DFT results

compound  symmetry  system  theory  remark  ΔEf [eV]
Ru4IrNiAl6  P4mm  neutral Ru vacancy (site 4 of 4), 48-atom cell, from the pure elements  optPBE-vdW  doubtful: it includes the strain energy of another functional's geometry  1.15
MgZrRhNi  F-43m  neutral Zr-on-Mg antisite, 32-atom cell, from the pure elements  HSE06  doubtful: it includes the strain energy of another functional's geometry  -0.11